First-principles data

Calculations on AsH3 adsorbed on amorphous SiO<sub>2</sub> surface bearing 4.1 OH groups per nm² (A = 1.45 nm², P = 10 Pa) with transition-state theory on optB88-vdW//r2SCAN+rVV10 (remark: not checked against measurements; one patch of a glass that a learned potential made; the slab has a lower form) yield a lg θ<sub>eq</sub> for molecular adsorption at 250 °C, with no reactions considered of -6.6.

Calculations on a freestanding (001)-oriented HfO<sub>2</sub> thin film 6 cation layers thick, cut from the ferroelectric orthorhombic Pca2_1 phase (polar direction [001], 1×2 periodicity, OH⁻/H⁺ adsorbed on the positive/negative surface, 1 of each ion per 52 Å² cell) with LDA on r2SCAN+rVV10 geometries (remark: not checked against measurements; includes the effect of the field from its faces' net charge) yield a surface excess energy per unit area relative to the parent crystal and gaseous H<sub>2</sub>O at 0 K, averaged over both sides of 1.747 J/m^2 and an energy with respect to the bulk monoclinic (P21/c) phase and isolated H<sub>2</sub>O at 0 K of 524.6 meV per cation.

Calculations on the reaction Hf(MeCp)2Me(OMe) → C14H19HfO* + H* (by C-H scission; Hf(MeCp)2Me(OMe) = methoxo(methyl)bis(methylcyclopentadienyl)hafnium) at a full inhibitor layer of ethanol (bound by EtOH → C2H5O* + ½ H2; 6.7 per nm²) on bare W(110) surface (A = 1.48 nm², P = 10 Pa) with transition-state theory on rev-vdW-DF2//r2SCAN+rVV10 (remark: not checked against measurements; a product has no bond to the surface, and might desorb; an unconfirmed saddle; assumes that the H is carried off; its electronic state is in doubt; the inhibitors move aside, over an unknown barrier; with estimated vibrations) yield a log10(r<sub>net</sub> / s⁻¹) per site at 150 °C, competing reactions neglected of -30.1, a log10(r<sub>net</sub> / s⁻¹) per site at 250 °C, competing reactions neglected of -25.2 and a log10(r<sub>net</sub> / s⁻¹) per site at 350 °C, competing reactions neglected of -21.8.

Calculations on Si-terminated C54-TiSi<sub>2</sub>(111) with an adlayer of Ti atoms (A = 1.36 nm²) with rev-vdW-DF2 (remark: not checked against measurements; lies above a mixture of thinner and denser layers in rev-vdW-DF2; the program warned about an electronic state; may be far too high, as forms that rebuild the surface were set aside) yield a ΔE<sub>f</sub> per adsorbate at 13.2 nm^-2 vs. Ti(s), mean of 0.01 eV.

Calculations on an O atom (bonded to 4 In; 2.80 Å from the defect) at interstitial H (charge -1; as H on metal; nearest metals In at 1.8 Å, In at 2.2 Å, Ga at 2.6 Å, In at 2.8 Å and In at 3.4 Å) in amorphous In-Ga-Zn-O (In:Ga:Zn = 3:1:1) with HSE06 on r2SCAN geometries (remark: such values missed their lab check; a learned potential made the glass; usually not the lowest form at this charge; includes a lasting rearrangement of the glass) yield a ¹⁷O quadrupolar coupling constant C_Q of -2.89 MHz.

Calculations on an O atom (bonded to 1 In, 1 Ga and 2 Zn; to 1 In, 1 Ga and 1 Zn without the defect; 2.50 Å from the defect) at interstitial H (charge -1; as H on metal; nearest metals Zn at 1.7 Å, In at 1.8 Å, Ga at 2.5 Å, Zn at 3.3 Å and Zn at 3.3 Å) in a-InGaZnO<sub>4</sub> (cooling rate 270 K/ps) with r2SCAN meta-GGA (remark: not checked against measurements; a learned potential made the glass; usually not the lowest form at this charge; without the cell's charged background, about 0.2 eV higher per unit of positive charge; with the core hole its sign may differ) yield an initial-state O 1s core-level binding energy shift relative to the O average in the defect-free film of -0.32 eV and an initial-state oxygen 1s core-electron binding energy minus that of the same atom without the defect of -0.04 eV.

With scalar-relativistic r2SCAN, we obtain for an isolated neutral Ar–Kr atom pair (lowest state identified, spin-unrestricted SCF) a net number of unpaired spins at a separation of 3 Å of 0.00, a net number of unpaired spins at a separation of 3.25 Å of 0.00 and a net number of unpaired spins at a separation of 3.5 Å of 0.00.

Calculations on ruthenium thermal ALD on the Ru(0001) surface by alternating RuH<sub>2</sub>(PF<sub>3</sub>)<sub>4</sub> and N<sub>2</sub>H<sub>4</sub> pulses (doses: 10 Pa for 2 s then 100 Pa for 10 s, with 5 s purges) with a mean-field microkinetic model on rev-vdW-DF2 (worse than guessing on published processes) (remark: this model missed its lab check; unlimited, CVD-like growth from an endless supply of gas; not yet steady) yield a net Ru gain per ALD cycle at a substrate temperature of 300 °C of 0.21 atoms/nm².